Simulation summary

crystal; system; functional; remark; result
4-atom Zn cluster on the bare GaAs(110) surface; most stable structure located, not reacted with the substrate; r²SCAN+rVV10; "this method missed its lab check; the flat form isn't level"; "energy gain per atom on clustering of isolated adatoms (positive if clustering is favourable) 0.02 eV; energy per atom above the bulk-metal reference 0.64 eV; average binding energy per atom of the supported cluster, free-atom reference (positive = bound) 1.04 eV; energy required to break up into separate 2- and 2-atom clusters on the surface 0.32 eV"
supported Fe cluster of 2 atoms on α-SiO2(101) (cristobalite) with 4.9 single SiOH/nm²; most stable structure located, not reacted with the substrate; r²SCAN+rVV10; "this method missed its lab check; rests on an intact structure that is metastable against reacting with the surface"; "energy gain per atom on clustering of isolated adatoms (positive if clustering is favourable) 0.62 eV; binding energy of one atom to the rest of the adsorbed cluster, relative to an isolated adatom (positive if bound) 1.24 eV; energy per atom above the bulk-metal reference 3.45 eV; average binding energy per atom of the supported cluster, free-atom reference (positive = bound) 1.43 eV"
2-atom Ni cluster on the hydroxylated m-HfO2 (-111) surface, with terminal and bridging OH coverages of 2.3 and 2.3 nm⁻²; most stable structure located, not reacted with the substrate; HSE06+D3(BJ)//r²SCAN+rVV10; the same calculation in r2SCAN+rVV10 missed its lab check; "energy gain per atom on clustering of isolated adatoms (positive if clustering is favourable) 0.35 eV; binding energy of one atom to the rest of the adsorbed cluster, relative to an isolated adatom (positive if bound) 0.70 eV; average binding energy per atom of the supported cluster, free-atom reference (positive = bound) 2.36 eV"
a 6-atom Zn cluster on bare rutile TiO2(110); lowest form found, unreacted with the surface; DFT (PBEsol); "the same calculation in r2SCAN+rVV10 missed its lab check; depends on the slab's thickness"; "energy gain per atom on clustering of isolated adatoms (positive if clustering is favourable) 0.68 eV; binding energy of one atom to the rest of the adsorbed cluster, relative to an isolated adatom (positive if bound) 0.83 eV; energy per atom above the bulk-metal reference 0.65 eV; average binding energy per atom of the supported cluster, free-atom reference (positive = bound) 0.93 eV; energy required to break up into separate 4- and 2-atom clusters on the surface 0.20 eV; energy required to break up into separate 3- and 3-atom clusters on the surface -0.19 eV"
6-atom Ta cluster on the bare GaN(10-10) surface; most stable structure located, not reacted with the substrate; HSE06+D3(BJ)//r²SCAN+rVV10; "the same calculation in r2SCAN+rVV10 missed its lab check; the intact adatom is only metastable; a larger cell may hold a lower, longer shape; rests on an intact structure that is metastable against reacting with the surface; the flat form isn't level"; energy gain per atom on clustering of isolated adatoms (positive if clustering is favourable) 0.51 eV
a 5-atom Zn cluster on bare β-Si3N4(0001); lowest form found, unreacted with the surface; DFT (PBEsol); "the same calculation in r2SCAN+rVV10 missed its lab check; the intact adatom is only metastable; the surface is metastable, as it has a lower form"; "energy gain per atom on clustering of isolated adatoms (positive if clustering is favourable) 0.25 eV; binding energy of one atom to the rest of the adsorbed cluster, relative to an isolated adatom (positive if bound) 0.27 eV"
Ni_6 cluster on monolayer MoTe2; most stable structure located, not reacted with the substrate; rev-vdW-DF2; "the same calculation in r2SCAN+rVV10 missed its lab check; an atom lies within the surface; includes the cost of raising sunken adatoms to the surface; rests on an intact structure that is metastable against reacting with the surface"; "energy gain per atom on clustering of isolated adatoms (positive if clustering is favourable) -0.57 eV; binding energy of one atom to the rest of the adsorbed cluster, relative to an isolated adatom (positive if bound) -0.17 eV"
Ni_2/ZnO(10-10) (wurtzite, bare surface); most stable structure located, not reacted with the substrate; HSE06+D3(BJ)//r²SCAN+rVV10; "the same calculation in r2SCAN+rVV10 missed its lab check; the intact adatom is only metastable"; "energy gain per atom on clustering of isolated adatoms (positive if clustering is favourable) 0.54 eV; binding energy of one atom to the rest of the adsorbed cluster, relative to an isolated adatom (positive if bound) 1.07 eV"